Calculated properties

Formula  Space group  System  Functional  Remark  Result
orthorhombic CsBe₄(BO₃)₃  Pnma, no. 62  temperature: 600 K  DFT-r2SCAN  -  a-axis lattice thermal conductivity of a single 100 nm grain 2.6 W/m·K; phonon thermal conductivity in the b direction inside one 100 nm grain 2.4 W/m·K; phonon thermal conductivity in the c direction inside one 100 nm grain 1.9 W/m·K
tetragonal Ag₂MgSnTe₄  I-42m, no. 121  -  HSE06 + spin-orbit coupling  -  σ_aa/τ at zero doping and T = 600 K 0.0050 ×10¹⁸ per Ω m s; σ_aa/τ at zero doping and T = 900 K 0.082 ×10¹⁸ per Ω m s; intrinsic electrical conductivity in the c direction divided by the relaxation time at 600 K 0.0044 ×10¹⁸ per Ω m s; intrinsic electrical conductivity in the c direction divided by the relaxation time at 900 K 0.065 ×10¹⁸ per Ω m s
triclinic BaZnSi₃O₈  P-1, no. 2  -  DFT-r2SCAN  -  enthalpy of formation -2.91 eV atom⁻¹
KYb(BH4)4  C2/c  -  DFT-r2SCAN  -  minimum B–H interatomic distance 1.20 Å; minimum Yb–H interatomic distance 2.23 Å; minimum K–H interatomic distance 2.67 Å
orthorhombic SrGa₂Se₄  Cccm, no. 66  -  r²SCAN+rVV10  -  thermal pressure slope ∂P_th/∂T along a at 300 K 1.3 MPa/K; temperature derivative of thermal pressure in the b direction at 300 K 1.4 MPa/K; ∂P_c/∂T at constant strain at 300 K 1.4 MPa/K
C9H14AgN5S3  P63/m  -  r²SCAN+rVV10  -  Ag-projected ⟨ω_ph⟩ 54 cm-1; C-projected ⟨ω_ph⟩ 806 cm-1; N-projected ⟨ω_ph⟩ 653 cm-1; H-projected ⟨ω_ph⟩ 1752 cm-1; S-projected ⟨ω_ph⟩ 225 cm-1
trigonal HgAsO₃  P-31m, no. 162  -  DFT-r2SCAN  -  per-axis rms displacement of Hg atoms from equilibrium at 298 K 0.144 Å; per-axis rms displacement of As atoms from equilibrium at 298 K 0.070 Å; per-axis rms displacement of O atoms from equilibrium at 298 K 0.083 Å
triclinic La₂GeO₄(CO₃)  P-1, no. 2  temperature: 600 K  DFT-r2SCAN  -  κ_L along a 1.4 W/m·K; lattice thermal conductivity along the b axis 1.4 W/m·K; κ_ph ∥ c 1.3 W/m·K
tetragonal Ag₂ScGaSe₄  I-4, no. 82  -  r²SCAN+rVV10 and r²SCAN  signs depend on the cell's orientation  piezoelectric matrix element e14 (stress-charge form) 0.19 C/m2; piezoelectric matrix element e15 (stress-charge form) -0.04 C/m2; piezoelectric matrix element e31 (stress-charge form) -0.05 C/m2; piezoelectric matrix element e36 (stress-charge form) 0.02 C/m2
BaSrMgP2  Cmc21  -  r²SCAN and r²SCAN+rVV10  signs depend on the cell's orientation  electro-optic tensor element r33 4.17 pm/V; electro-optic tensor element r42 -1.90 pm/V; electro-optic tensor element r13 -1.59 pm/V; electro-optic tensor element r23 -1.44 pm/V; electro-optic tensor element r51 -1.08 pm/V
3R-WS2  R3m  -  r²SCAN+rVV10  -  W-projected ⟨ω_ph⟩ 176 cm-1; S-projected ⟨ω_ph⟩ 339 cm-1
hexagonal LaMgGa  P-62m, no. 189  -  r²SCAN + spin-orbit coupling  The undoped crystal's own electrons and holes change the coefficient by 10 μV/K or more up to 10²⁰ per cm³ at 300 K, up to 10²¹ at 600 K and up to 10²¹ at 900 K, and the second set's often at heavier doping and lower temperature too. Those values, of which some even have their sign reversed, hang on the overlap, and on giving electrons and holes the same relaxation time. r2SCAN can close a real gap. HSE06 gives these bands no gap  σ_aa/τ at zero doping and T = 300 K 16 ×10¹⁸ per Ω m s; σ_aa/τ at zero doping and T = 600 K 21 ×10¹⁸ per Ω m s; σ_aa/τ at zero doping and T = 900 K 26 ×10¹⁸ per Ω m s; intrinsic electrical conductivity in the c direction divided by the relaxation time at 300 K 36 ×10¹⁸ per Ω m s; intrinsic electrical conductivity in the c direction divided by the relaxation time at 600 K 44 ×10¹⁸ per Ω m s; intrinsic electrical conductivity in the c direction divided by the relaxation time at 900 K 55 ×10¹⁸ per Ω m s
monoclinic Ca₂GaNbO₆  C2/m, no. 12  p-type transport  HSE06 + spin-orbit coupling  -  Seebeck coefficient (1e+18 cm⁻³ doping, 300 K) 629 uV/K; Seebeck coefficient (1e+19 cm⁻³ doping, 300 K) 431 uV/K; Seebeck coefficient (1e+20 cm⁻³ doping, 300 K) 237 uV/K; Seebeck coefficient (1e+21 cm⁻³ doping, 300 K) 81 uV/K
SrSn(PO4)2  C2/c  -  DFT-r2SCAN  -  per-axis rms displacement of Sr atoms from equilibrium at 0 K 0.043 Å; per-axis rms displacement of Sn atoms from equilibrium at 0 K 0.032 Å; per-axis rms displacement of P atoms from equilibrium at 0 K 0.040 Å; per-axis rms displacement of O atoms from equilibrium at 0 K 0.058 Å
rhombohedral ThB₂C  R-3m, no. 166  -  DFT-r2SCAN  -  D(E_F) with spin-orbit interaction 0.17 per eV per atom
AgAuAl2O4  P-6m2  at 300 K  DFT-r2SCAN  -  κ_L along a 43 W/m·K; lattice thermal conductivity along the b axis 43 W/m·K; κ_ph ∥ c 24 W/m·K